DFT results

We ran r²SCAN on In1 Mg1 Pt2 [I4/mmm, #139] and found that its (ρλ)_ab is 18.75 10⁻¹⁶ Ω m² and its c-axis resistivity–mean free path product is 7.323 10⁻¹⁶ Ω m².
We ran GGA-PBEsol on Cu1 Ni3 Si2 [P6/mmm, #191] and found that its (ρλ)_ab is 16.61 10⁻¹⁶ Ω m², its c-axis resistivity–mean free path product is 6.911 10⁻¹⁶ Ω m², its Poisson's ratio (Voigt–Reuss–Hill average) is 0.290, its isotropic aggregate VP is 6.674 km s⁻¹, its transverse wave speed cT in a polycrystalline solid is 3.629 km s⁻¹ and its θD^el is 518.0 K.
When Mg2NbIn [P4/mmm] is calculated with r²SCAN, the (ρλ)_ab is 21.55 10⁻¹⁶ Ω m² and the c-axis resistivity–mean free path product is 21.60 10⁻¹⁶ Ω m².
When Ba1 Cu1 Si1 [P-6m2, #187] is calculated with r²SCAN+D3(BJ), the (ρλ)_ab is 11.62 10⁻¹⁶ Ω m² and the c-axis resistivity–mean free path product is 119.2 10⁻¹⁶ Ω m².
We ran optPBE-vdW on Mg1 Sc1 Ta1 [P3m1, #156] and found that its (ρλ)_ab is 17.45 10⁻¹⁶ Ω m² and its c-axis resistivity–mean free path product is 96.05 10⁻¹⁶ Ω m².
We ran r²SCAN on Ca1 Lu1 Se2 [R-3m, #166] and found that its (ρλ)_ab is 15.62 10⁻¹⁶ Ω m² and its c-axis resistivity–mean free path product is 24.52 10⁻¹⁶ Ω m².
When Co1 In2 [P4/mmm, #123] is calculated with r²SCAN, the (ρλ)_ab is 8.960 10⁻¹⁶ Ω m² and the c-axis resistivity–mean free path product is 18.84 10⁻¹⁶ Ω m².
We ran SG4 on Au1 Cu1 Ta1 [P-6m2, #187] and found that its (ρλ)_ab is 28.64 10⁻¹⁶ Ω m² and its c-axis resistivity–mean free path product is 7.327 10⁻¹⁶ Ω m².
We ran GGA-PBEsol on Ag1 Au1 [I4_1/amd, #141] and found that its (ρλ)_ab is 10.03 10⁻¹⁶ Ω m² and its c-axis resistivity–mean free path product is 8.419 10⁻¹⁶ Ω m².
When palladium (under biaxial strain of +0.75% in the (111) plane) is calculated with TPSS, the (ρλ)_ab is 4.469 10⁻¹⁶ Ω m², the c-axis resistivity–mean free path product is 3.990 10⁻¹⁶ Ω m², the elastic strain energy is 1.528 meV atom⁻¹ and the average in-plane stress (tensile positive) is 2.129 GPa.
We ran r²SCAN on Sc2AgZn [P4/mmm] and found that its (ρλ)_ab is 11.76 10⁻¹⁶ Ω m² and its c-axis resistivity–mean free path product is 21.68 10⁻¹⁶ Ω m².
We ran r²SCAN on CaCuO2 [P4/mmm] and found that its (ρλ)_ab is 12.43 10⁻¹⁶ Ω m² and its c-axis resistivity–mean free path product is 949.6 10⁻¹⁶ Ω m².
When ordered Mg0.5Cd0.5Cu [I4/mmm, #139] (same cell size and shape as MgAgCu2) is calculated with GGA-PBEsol, the (ρλ)_ab is 8.753 10⁻¹⁶ Ω m² and the c-axis resistivity–mean free path product is 7.808 10⁻¹⁶ Ω m².
When Hf1 Pd1 Rh1 Zn1 [I-4m2, #119] is calculated with r²SCAN, the (ρλ)_ab is 43.29 10⁻¹⁶ Ω m² and the c-axis resistivity–mean free path product is 6.042 10⁻¹⁶ Ω m².
We ran r²SCAN on Mg1 Mo1 Ru2 [P4/mmm, #123] and found that its (ρλ)_ab is 10.37 10⁻¹⁶ Ω m² and its c-axis resistivity–mean free path product is 31.55 10⁻¹⁶ Ω m².
We ran GGA-PBEsol on Mg1 Mo1 Zr2 [P4/mmm, #123] and found that its (ρλ)_ab is 10.35 10⁻¹⁶ Ω m² and its c-axis resistivity–mean free path product is 14.97 10⁻¹⁶ Ω m².
When IrPtNi2Ge2 [P4mm] is calculated with GGA-PBEsol, the (ρλ)_ab is 16.63 10⁻¹⁶ Ω m², the c-axis resistivity–mean free path product is 15.16 10⁻¹⁶ Ω m², the Poisson's ratio (Voigt–Reuss–Hill average) is 0.394, the isotropic aggregate VP is 4.636 km s⁻¹, the transverse wave speed cT in a polycrystalline solid is 1.936 km s⁻¹ and the θD^el is 276.0 K.
When SrMg2InAl [I4mm] is calculated with GGA-PBEsol, the (ρλ)_ab is 14.34 10⁻¹⁶ Ω m², the c-axis resistivity–mean free path product is 15.01 10⁻¹⁶ Ω m² and the Poisson's ratio (Voigt–Reuss–Hill average) is 0.369.
We ran GGA-PBEsol on LaRu2Sb2 [I4/mmm] and found that its (ρλ)_ab is 27.82 10⁻¹⁶ Ω m², its c-axis resistivity–mean free path product is 11.20 10⁻¹⁶ Ω m², its Poisson's ratio (Voigt–Reuss–Hill average) is 0.305, its isotropic aggregate VP is 4.649 km s⁻¹, its transverse wave speed cT in a polycrystalline solid is 2.464 km s⁻¹ and its θD^el is 295.2 K.
We ran r²SCAN on Ru1 Sc1 Zn2 [I4/mmm, #139] and found that its (ρλ)_ab is 11.76 10⁻¹⁶ Ω m² and its c-axis resistivity–mean free path product is 15.61 10⁻¹⁶ Ω m².
We ran r²SCAN on In1 Pt2 Sc1 [I-4m2, #119] and found that its (ρλ)_ab is 13.22 10⁻¹⁶ Ω m² and its c-axis resistivity–mean free path product is 23.25 10⁻¹⁶ Ω m².
We ran GGA-PBEsol on silver aluminum telluride [R-3m, #166] (same cell size and shape as InAlTe2) and found that its (ρλ)_ab is 24.70 10⁻¹⁶ Ω m² and its c-axis resistivity–mean free path product is 33.41 10⁻¹⁶ Ω m².
When Co1 Ni1 Sn2 [P-3m1, #164] is calculated with r²SCAN, the (ρλ)_ab is 7.334 10⁻¹⁶ Ω m² and the c-axis resistivity–mean free path product is 14.16 10⁻¹⁶ Ω m².
We ran r²SCAN+rVV10 on Al1 Hf1 Zn1 [I4mm, #107] and found that its (ρλ)_ab is 9.346 10⁻¹⁶ Ω m² and its c-axis resistivity–mean free path product is 25.20 10⁻¹⁶ Ω m².
When TiAgZnCd [P4mm] (on the lattice of TiAgZnIn) is calculated with GGA-PBEsol, the (ρλ)_ab is 9.531 10⁻¹⁶ Ω m² and the c-axis resistivity–mean free path product is 12.96 10⁻¹⁶ Ω m².
We ran r²SCAN on molybdenum (under biaxial strain of +0.8% in the (111) plane) and found that its (ρλ)_ab is 6.269 10⁻¹⁶ Ω m², its c-axis resistivity–mean free path product is 6.329 10⁻¹⁶ Ω m², its elastic strain energy is 2.803 meV atom⁻¹ and its average in-plane stress (tensile positive) is 3.404 GPa.
When Ag1 Cu1 La2 [P4/mmm, #123] is calculated with r²SCAN, the (ρλ)_ab is 11.34 10⁻¹⁶ Ω m² and the c-axis resistivity–mean free path product is 15.47 10⁻¹⁶ Ω m².
When Ti1 W2 [I4/mmm, #139] is calculated with r²SCAN, the (ρλ)_ab is 5.722 10⁻¹⁶ Ω m², the c-axis resistivity–mean free path product is 12.62 10⁻¹⁶ Ω m² and the ΔE (vs. P-3m1 phase) is 30.73 meV atom⁻¹.
When Au1 La2 Sr1 [P4mm, #99] is calculated with GGA-PBEsol, the (ρλ)_ab is 14.32 10⁻¹⁶ Ω m², the c-axis resistivity–mean free path product is 20.02 10⁻¹⁶ Ω m², the Poisson's ratio (Voigt–Reuss–Hill average) is 0.257, the isotropic aggregate VP is 2.689 km s⁻¹, the transverse wave speed cT in a polycrystalline solid is 1.538 km s⁻¹ and the θD^el is 159.8 K.
In experiments on Ta0.20W0.80 (alloy, A2 (bcc), Im-3m), the Debye temperature is 354 K (calorimetric, low-temperature limit). When TaW4 [I4/mmm] is calculated with GGA-PBEsol, the (ρλ)_ab is 11.89 10⁻¹⁶ Ω m², the c-axis resistivity–mean free path product is 12.64 10⁻¹⁶ Ω m², the Poisson's ratio (Voigt–Reuss–Hill average) is 0.296, the isotropic aggregate VP is 5.066 km s⁻¹, the transverse wave speed cT in a polycrystalline solid is 2.726 km s⁻¹ and the θD^el is 359.6 K.
When Ir1 Zn3 [I4/mmm, #139] is calculated with GGA-PBEsol, the (ρλ)_ab is 12.36 10⁻¹⁶ Ω m² and the c-axis resistivity–mean free path product is 11.41 10⁻¹⁶ Ω m².
When rock-salt ZrN [Fm-3m] (-3% biaxial strain in the (111) plane) is calculated with GGA-PBEsol, the (ρλ)_ab is 6.858 10⁻¹⁶ Ω m², the c-axis resistivity–mean free path product is 6.871 10⁻¹⁶ Ω m², the elastic strain energy is 30.07 meV atom⁻¹ and the average in-plane stress (tensile positive) is -14.66 GPa.